Calculated properties

When hexagonal LaAg₂Al₃ [No. 191] is calculated with MACE-MPA-0 (machine-learned potential), the formation energy is -0.38 eV per atom.
When tetragonal Sc₃CoNiPt [No. 139] is calculated with PET-OMat-S (machine-learned potential), the Hill-averaged shear modulus GH is 38.40 GPa, the Hill-averaged Young's modulus is 103.8 GPa, the highest Γ-point phonon frequency of the simulation cell is 267.1 cm^-1, the energy relative to the composition-weighted average of Sc₃CoNi₂ and Sc₃CoPt₂ in their P4/mmm forms is -10.96 meV/atom, the ν_VRH is 0.351 and the longitudinal sound velocity vl (polycrystalline) is 4.717 km s⁻¹.
We ran GGA-PBEsol on orthorhombic Ca₂Au [No. 64] (ε_[100] = +1%, uniaxial) and found that its computed band gap Eg is 0.00 eV.
We ran r²SCAN on orthorhombic CsHO [No. 36] (ε_biax = +3% in the (001) plane) and found that its average volume per atom is 19.1 Å3/atom.
When triclinic Ga₂Al₂TeS₃Se₂ [No. 1] is calculated with r²SCAN, the mean Te–neighbor distance (2 nearest neighbors) is 2.610 Å.
When tetragonal TiAg₂In₄ [No. 123] is calculated with WC, the electronic DOS in a window of about ±0.2 eV centered on the Fermi energy is 0.440 states/eV per atom.
We ran HSE06+D3 on monoclinic AuPS₂ [No. 6] (+2% biaxial strain parallel to (100), zero out-of-plane strain) and found that its lowest ω_opt(Γ) (< 0 if imaginary) is 106.6 cm^-1.
When Ag4Ni [Fmmm] is calculated with MACE-MPA-0 (machine-learned potential), the highest Γ-point phonon frequency of the simulation cell is 176.0 cm^-1.
We ran PET-MAD-S 1.6 (machine-learned potential) on cubic CdO₂ [No. 205] (in the unit cell of ZnO₂) (remark: without LO-TO splitting) and found that its maximum zone-center phonon frequency (no LO-TO splitting) is 1098 cm^-1.
When wurtzite BeS is calculated with r²SCAN (remark: without LO-TO splitting), the maximum zone-center phonon frequency (no LO-TO splitting) is 606 cm^-1.
We ran MACE-MPA-0 (machine-learned potential) on orthorhombic TiPt₅ [No. 65] (in the unit cell of TiRu₅) (remark: without LO-TO splitting) and found that its maximum zone-center phonon frequency (no LO-TO splitting) is 256 cm^-1.
When NbRh2Hg [I4/mmm] (+2% biaxial strain in the (001) plane) is calculated with LDA, the average volume per atom is 15.6 Å3/atom.